Calculated properties

A Sn–Y defect pair (SnHf–YHf) in baddeleyite-type HfO<sub>2</sub> was studied in HSE06 hybrid DFT, where its pair binding energy for (Sn<sub>Hf</sub>–Y<sub>Hf</sub>)<sup>0</sup> from Sn<sub>Hf</sub><sup>0</sup> + Y<sub>Hf</sub><sup>0</sup> (isolated defects minus complex) equals 0.25 eV, its pair binding energy for (Sn<sub>Hf</sub>–Y<sub>Hf</sub>)<sup>-1</sup> from Sn<sub>Hf</sub><sup>0</sup> + Y<sub>Hf</sub><sup>-1</sup> (isolated defects minus complex) equals 0.09 eV and its pair binding energy for (Sn<sub>Hf</sub>–Y<sub>Hf</sub>)<sup>-3</sup> from Sn<sub>Hf</sub><sup>-2</sup> + Y<sub>Hf</sub><sup>-1</sup> (isolated defects minus complex) equals -0.36 eV.

Within r2SCAN meta-GGA, a Sr–Ta defect pair (SrZr–TaZr) in m-ZrO<sub>2</sub> (remark: the host may rearrange around Sr_Zr–Ta_Zr(+1); the host may rearrange around Sr_Zr(0)) is found to have a pair binding energy for (Sr<sub>Zr</sub>–Ta<sub>Zr</sub>)<sup>+1</sup> from Sr<sub>Zr</sub><sup>0</sup> + Ta<sub>Zr</sub><sup>+1</sup> (isolated defects minus complex) of 0.11 eV.